Calculated properties

| formula | system | theory | remark | initial-state Zn 1s binding-energy shift (relative to its element's mean in the defect-free film) [eV] | initial-state Zn 1s binding-energy shift (relative to the same atom without the defect) [eV] |
|---|---|---|---|---|---|
| amorphous InGaZnO4 of low density (5.53 g/cm³) | Zn atom (bonded to 3 O; to 4 O without the defect; 1.92 Å from the defect) at an O vacancy (charge 0; the missing O was bonded to 2 Ga and 2 Zn; nearest metals Ga at 1.2 Å, Zn at 1.8 Å, Zn at 1.9 Å, Ga at 2.6 Å and Ga at 2.9 Å) | DFT-r2SCAN | not checked against measurements; a learned potential made the glass; with the core hole its sign may differ | 1.07 | 0.83 |
| amorphous In-Ga-Zn oxide (In:Ga:Zn = 1:3:2) | Zn atom (bonded to 4 O and 1 H; to 4 O without the defect; 1.82 Å from the defect) at an O vacancy holding two H (charge +2; as one H on metal and a hydroxyl; the missing O was bonded to 2 Ga and 1 Zn; nearest metals Ga at 1.7 Å, Zn at 1.9 Å, Ga at 2.5 Å, Ga at 3.1 Å and In at 3.5 Å) | DFT-r2SCAN | not checked against measurements; a learned potential made the glass; without the cell's charged background, about 0.2 eV higher per unit of positive charge; with the core hole its sign may differ | 0.21 | 0.15 |
| amorphous In-Ga-Zn oxide (In:Ga:Zn = 1:3:6) | Zn atom (bonded to 4 O; to 5 O without the defect; 3.75 Å from the defect) at interstitial H (charge -1; as H on metal; nearest metals Zn at 1.7 Å, In at 1.9 Å, Zn at 2.8 Å, Zn at 2.9 Å and Zn at 3.2 Å) | DFT-r2SCAN | not checked against measurements; a learned potential made the glass; usually not the lowest form at this charge; without the cell's charged background, about 0.2 eV higher per unit of positive charge; with the core hole its sign may differ | -0.16 | -0.06 |
| amorphous oxide of In and Zn in the atomic ratio 1:3 | Zn atom (bonded to 5 O; 3.24 Å from the defect) at an O vacancy (charge +2; the missing O was bonded to 2 In and 2 Zn; nearest metals In at 2.1 Å, Zn at 2.6 Å, Zn at 2.6 Å, In at 2.7 Å and Zn at 3.2 Å) | DFT-r2SCAN | not checked against measurements; a learned potential made the glass; includes a lasting rearrangement of the glass; without the cell's charged background, about 0.2 eV higher per unit of positive charge; with the core hole its sign may differ | -0.45 | -0.23 |